Mg6Ga2N in Fm-3m, cubic; LDA; lowest optical-branch frequency at the BZ center (negative for an imaginary mode) 80.74 cm-1